formula & symmetry & case & theory & remark & result & experiment \\
\hline
La$_6$MoO$_{12}$ & R$\bar{3}$, rhombohedral & - & M06-SX & - & computed band gap 4.41 eV & - \\
MgAgZn & P$\bar{6}$m2, hexagonal & - & RPA@r²SCAN & - & formation energy -0.11 eV/atom & - \\
Hf$_4$GeC$_2$P & P$\bar{6}$m2, hexagonal & - & PET-OMAD-S (machine-learned potential) & - & formation energy -1.05 eV/atom & - \\
Sr2WCO6 & P-1 & - & DFT-PBEsol & doubtful & elastic Debye temperature 387.5 K & - \\
CaTiPt2Al & I-4m2 & - & DFT-PBEsol & - & volume 18.9 Å³/atom & - \\
HfAuAg$_2$ & I4/mmm, tetragonal & - & DFT-PBEsol & - & bulk modulus 149 GPa & - \\
SrCaAuP & F$\bar{4}$3m, cubic & - & DFT (LDA) & - & mean electron effective mass 0.12 m_e & - \\
TiNb$_2$Sn & Ama2, orthorhombic & - & SevenNet-0 (machine-learned potential) & - & bulk modulus 152 GPa & - \\
CdRhF6 & R-3 & - & DFT-r2SCAN & - & lowest optical phonon at the zone centre (negative if imaginary) 118.2 cm⁻¹ & - \\
NiSiO$_3$ & R$\bar{3}$, rhombohedral & fixed NiGeO$_3$ cell & HSEsol & without LO-TO splitting & highest zone-center phonon frequency 736 cm-1 & - \\
SrMgAu2Al2 & P-3m1 & - & SevenNet-0 (machine-learned potential) & - & bulk modulus 61 GPa & - \\
Al$_2$Ga$_2$N$_3$As & Cm, monoclinic & - & HISS & - & energy of mixing from Ga4N3As and Al4N3As in the Cm structure -30.12 meV/atom & - \\
HgZn3Se3Te & P3m1 & - & PET-MAD-S 1.6 (machine-learned potential) & - & formation energy -0.61 eV/atom & - \\
In4AlN3Sb2 & Imm2 & - & HISS & - & computed band gap 0.00 eV & - \\
GaB$_2$N$_2$P & I$\bar{4}$m2, tetragonal & +2.4% equibiaxial strain in (001), other strain components zero & DFT-PBEsol & - & computed smallest direct gap 0.855 eV & - \\
KAuSe$_2$ & P4/mbm, tetragonal & - & DFT-r2SCAN & - & static dielectric constant 10.0 & - \\
TaNi2Ga & P4/mmm & - & DFT-HSE06 & - & density of states within about 0.2 eV of the Fermi level 0.521 states/eV per atom; mean Fermi velocity 5.665 10⁵ m/s & - \\
YGaAl2N4 & Pmm2 & +3.6% uniaxial strain along [010] & optPBE-vdW & - & volume 12.7 Å³/atom & - \\
PtPd3 & I4/mmm & - & DFT-r2SCAN & - & resistivity times mean free path, ρλ (in the basal plane) 4.545 10⁻¹⁶ Ω m²; resistivity times mean free path, ρλ (along c) 4.910 10⁻¹⁶ Ω m²; energy relative to the Pm-3m structure 5.59 meV/atom & - \\
Na$_2$CdSiSe$_4$ & I$\bar{4}$, tetragonal & - & DFT-PBEsol & - & formation energy -0.75 eV/atom & - \\
RbCu$_2$VS$_4$ & Ama2, orthorhombic & +2.25% shear deformation between [100] and [010] & MACE-MPA-0 (machine-learned potential) & - & energy relative to the unstrained cell 0.268 meV/atom; shear stress 0.148 GPa & - \\
LaNiSb & P63/mmc & - & DFT (LDA) & - & computed band gap 0.00 eV & - \\
D022 TiAl$_3$ & - & - & DFT-r2SCAN & - & phonon-limited resistivity at 300 K 9.5 μΩ cm & TiAl3 (I4/mmm): resistivity 20 μΩ cm (film, approximate value) \\
MoRuNi$_2$ & I$\bar{4}$m2, tetragonal & - & WC & - & density of states within about 0.2 eV of the Fermi level 1.010 states/eV per atom; mean Fermi velocity 2.655 10⁵ m/s & - \\